DFT results

According to r²SCAN, an O atom (bonded to 4 In and 1 Ga at 2.22 to 2.39 Å) in In-Ga-O in the amorphous phase (In:Ga at. ratio 2:1) (sample 7, generated by quenching, no defect introduced) (remark: such values missed their lab check; a learned potential made the glass) has a ¹⁷O QCC (C_Q) of 2.13 MHz and a quadrupolar asymmetry parameter η_Q of 0.76.
At the r²SCAN level, an O atom (bonded to 3 Ga; 2.91 Å from the defect) at an O vacancy holding one H (charge -1; as H on metal; the missing O was bonded to 1 In and 2 Ga; nearest metals In at 1.8 Å, Ga at 2.0 Å, Ga at 2.2 Å, Ga at 3.3 Å and Ga at 3.5 Å) in In-Ga-O in the amorphous phase (In:Ga at. ratio 1:5) (remark: such values missed their lab check; a learned potential made the glass; metals trap two of the electrons, and in HSE06 such forms are almost never as stable as charge +1) shows a ¹⁷O QCC (C_Q) of 5.34 MHz and a quadrupolar asymmetry parameter η_Q of 0.36.
According to LAK on r2SCAN geometries, an O atom (bonded to 4 In; 2.63 Å from the defect) at an O vacancy holding one H (charge -1; as H on metal; the missing O was bonded to 3 In; nearest metals In at 1.8 Å, In at 2.1 Å, In at 2.4 Å, In at 3.4 Å and In at 3.6 Å) in In-Zn-O in the amorphous phase (In:Zn at. ratio 5:1) (remark: such values missed their lab check; a learned potential made the glass; it may ionize in a larger cell; metals trap two of the electrons, and in HSE06 such forms are almost never as stable as charge +1) has a ¹⁷O QCC (C_Q) of 2.47 MHz.
According to LAK on r2SCAN geometries, an O atom (bonded to 2 In and 2 Ga; 3.03 Å from the defect) at interstitial H (charge -1; as H on metal; nearest metals Ga at 1.6 Å, In at 2.1 Å, Ga at 2.8 Å, Ga at 2.8 Å and Ga at 2.8 Å) in In-Ga-O in the amorphous phase (In:Ga at. ratio 1:2) (remark: such values missed their lab check; a learned potential made the glass; usually not the lowest form at this charge) has a ¹⁷O QCC (C_Q) of -1.28 MHz.
According to HSE06 on r2SCAN geometries, an O atom (bonded to 2 Ga and 1 Zn; 2.60 Å from the defect) at interstitial H (charge -1; as H on metal; nearest metals Ga at 1.6 Å, Ga at 2.3 Å, Ga at 2.5 Å, Ga at 2.7 Å and Ga at 3.0 Å) in amorphous InGaZnO_x (In/Ga/Zn molar ratio 2/3/1) (remark: such values missed their lab check; a learned potential made the glass; usually not the lowest form at this charge) has a ¹⁷O QCC (C_Q) of 4.83 MHz.
According to LAK on r2SCAN geometries, an O atom (bonded to 4 In; 3.87 Å from the defect) at an O vacancy holding one H (charge +1; as H on metal; the missing O was bonded to 3 In; nearest metals In at 2.0 Å, In at 2.3 Å, In at 2.4 Å, In at 3.1 Å and In at 3.2 Å) in In-Zn-O in the amorphous phase (In:Zn at. ratio 2:1) (remark: such values missed their lab check; a learned potential made the glass; the structure isn't a minimum in HSE06) has a ¹⁷O QCC (C_Q) of 2.54 MHz.
At the LAK on r2SCAN geometries level, an O atom (bonded to 2 Ga and 1 Zn; 3.54 Å from the defect) at interstitial H (charge -1; as a hydroxyl; nearest metals Ga at 2.3 Å, Ga at 2.4 Å, Ga at 2.6 Å, Zn at 2.7 Å and Ga at 3.1 Å) in amorphous Ga-Zn oxide (Ga:Zn = 5:1) (remark: such values missed their lab check; a learned potential made the glass; metals trap two of the electrons) shows a ¹⁷O QCC (C_Q) of 4.28 MHz.
According to LAK on r2SCAN geometries, an O atom (bonded to 1 In and 2 Zn; 3.85 Å from the defect) at interstitial H (charge +1; as a hydroxyl; nearest metals Ga at 2.7 Å, Ga at 2.7 Å, In at 2.8 Å, In at 2.8 Å and In at 3.0 Å) in amorphous In-Ga-Zn oxide (In:Ga:Zn = 4:1:1) (remark: such values missed their lab check; a learned potential made the glass) has a ¹⁷O QCC (C_Q) of 4.92 MHz.
According to HSE06 on r2SCAN geometries, an O atom (bonded to 1 In, 1 Ga and 1 Zn at 1.86 to 2.05 Å) in amorphous InGaZnO_x (In/Ga/Zn molar ratio 1/4/1) (sample 7, generated by quenching, no defect introduced) (remark: such values missed their lab check; a learned potential made the glass) has a ¹⁷O QCC (C_Q) of 5.37 MHz.
According to HSE06 on r2SCAN geometries, an O atom (bonded to 1 Ga and 3 Zn; 2.69 Å from the defect) at interstitial H (charge -1; as H on metal; nearest metals Zn at 1.7 Å, Zn at 1.7 Å, Ga at 3.1 Å, Ga at 3.2 Å and Ga at 3.4 Å) in amorphous Ga-Zn oxide (Ga:Zn = 1:1) (remark: such values missed their lab check; a learned potential made the glass; usually not the lowest form at this charge) has a ¹⁷O QCC (C_Q) of 3.20 MHz.
According to r²SCAN, an O atom (bonded to 4 In at 2.08 to 2.18 Å) in amorphous InGaZnO_x (In/Ga/Zn molar ratio 3/2/1) (sample 8, generated by quenching, no defect introduced) (remark: such values missed their lab check; a learned potential made the glass) has a ¹⁷O QCC (C_Q) of -1.95 MHz and a quadrupolar asymmetry parameter η_Q of 0.76.
According to LAK on r2SCAN geometries, an O atom (bonded to 2 In and 2 Zn; 3.19 Å from the defect) at an O vacancy with one H 3.5 Å away (charge -1; as H on metal; the missing O was bonded to 1 In and 3 Zn; the metals nearest to the vacant site are Zn at 1.5 Å, Zn at 2.0 Å, Zn at 2.1 Å, In at 2.1 Å and In at 3.5 Å) in amorphous In-Zn oxide (In:Zn = 1:3) (remark: such values missed their lab check; a learned potential made the glass; it may ionize in a larger cell; metals trap two of the electrons, and in HSE06 such forms are almost never as stable as charge +1) has a ¹⁷O QCC (C_Q) of 2.77 MHz.
At the HSE06 on r2SCAN geometries level, an O atom (bonded to 1 In, 1 Ga and 1 Zn; 3.17 Å from the defect) at an O vacancy with one H 2.9 Å away (charge -1; as H on metal; the missing O was bonded to 3 In; the metals nearest to the vacant site are In at 1.9 Å, In at 1.9 Å, In at 2.0 Å, Zn at 2.9 Å and Ga at 3.5 Å) in non-crystalline InGaZnO₄ formed by cooling at 3 kelvin per picosecond (remark: such values missed their lab check; a learned potential made the glass; metals trap two of the electrons, and in HSE06 such forms are almost never as stable as charge +1; includes a lasting rearrangement of the glass) shows a ¹⁷O QCC (C_Q) of 4.24 MHz.
At the HSE06 on r2SCAN geometries level, an O atom (bonded to 2 Ga and 1 Zn at 1.81 to 2.04 Å) in amorphous Ga-Zn oxide (Ga:Zn = 2:1) (defect-free, quenched sample 8) (remark: such values missed their lab check; a learned potential made the glass) shows a ¹⁷O QCC (C_Q) of 5.34 MHz.
At the LAK on r2SCAN geometries level, an O atom (bonded to 4 In; 3.13 Å from the defect) at an O vacancy (charge +2; the missing O was bonded to 1 In and 2 Ga; nearest metals Ga at 1.7 Å, Ga at 2.2 Å, In at 2.3 Å, Zn at 3.1 Å and In at 3.3 Å) in amorphous InGaZnO_x (In/Ga/Zn molar ratio 2/1/1) (remark: such values missed their lab check; a learned potential made the glass; includes a lasting rearrangement of the glass) shows a ¹⁷O QCC (C_Q) of -2.33 MHz.
According to LAK on r2SCAN geometries, an O atom (bonded to 2 In and 1 Ga; to 3 In and 1 Ga without the defect; 3.21 Å from the defect) at interstitial H (charge -1; as H on metal; nearest metals In at 1.8 Å, In at 1.9 Å, In at 3.0 Å, In at 3.1 Å and In at 3.1 Å) in In-Ga-O in the amorphous phase (In:Ga at. ratio 3:1) (remark: such values missed their lab check; a learned potential made the glass; usually not the lowest form at this charge) has a ¹⁷O QCC (C_Q) of 2.80 MHz.
At the HSE06 on r2SCAN geometries level, an O atom (bonded to 1 Ga and 3 Zn at 1.90 to 2.15 Å) in Ga-Zn-O in the amorphous phase (Ga:Zn at. ratio 1:5) (sample 7, generated by quenching, no defect introduced) (remark: such values missed their lab check; a learned potential made the glass; the sign means little, as η is near 1) shows a ¹⁷O QCC (C_Q) of 2.92 MHz.
At the r²SCAN level, an O atom (bonded to 2 In and 2 Zn at 1.96 to 2.19 Å) in In-Zn-O in the amorphous phase (In:Zn at. ratio 1:1) (sample 7, generated by quenching, no defect introduced) (remark: such values missed their lab check; a learned potential made the glass) shows a ¹⁷O QCC (C_Q) of -2.42 MHz and a quadrupolar asymmetry parameter η_Q of 0.41.
According to HSE06 on r2SCAN geometries, an O atom (bonded to 4 Zn; 3.18 Å from the defect) at an O vacancy (charge +2; the missing O was bonded to 2 In and 2 Zn; nearest metals Zn at 2.1 Å, Zn at 2.3 Å, In at 2.4 Å, In at 2.4 Å and Zn at 2.8 Å) in amorphous In-Zn oxide (In:Zn = 1:2) (remark: such values missed their lab check; a learned potential made the glass; includes a lasting rearrangement of the glass) has a ¹⁷O QCC (C_Q) of 2.27 MHz.